Computed values

AgSeO3, neutral O vacancy (3-fold site) in a sheet, 20-atom supercell; TM (remark: doubtful); workfunction: 5.72 eV
In8Te4Se3S in No. 156, Br substitutional on Te (site 1 of 4), on 1 of 12 sublattice sites; HSE06+D3(BJ) (remark: doubtful: it includes the strain energy of another functional's geometry); substitution energy E_sub: 0.41 eV
WMoVSe6 in No. 8; rVV10; formation enthalpy: -0.55 eV per atom
TiNb3Ga2, (010) thin film, ~13 Å thick, indexed on the ordered crystal's axes, outermost Ga replaced by Al; r2SCAN; density of electronic states g(E) within roughly 0.2 eV on either side of the Fermi level: 0.922 states/eV per atom
TaCu3Zn2 in P4/mmm, neutral Cu-on-Ta antisite, 24-atom cell; HSE06; density of electronic states g(E) within roughly 0.4 eV on either side of the Fermi level: 0.328 states/eV per atom
L21 TaCo2Ga, Nb substitutional on Ta, on 1 of 8 sublattice sites; PBEsol; unit cell dimension a: 5.880 Å; average bond length at the dopant site (8 nearest neighbors): 2.553 Å; ΔV_atom/V_atom: 0.052 %
TlCdCrCl6 in No. 149, (11-20)-oriented surface, 13.0 Å thick layer; HSE12; conduction band minimum below the vacuum level: 4.75 eV
Al2BP2As in No. 156, (11-20)-oriented surface, 5.5 Å thick layer; PET-MAD-S 1.6 (machine-learned potential); E_surf: 0.97 J m-2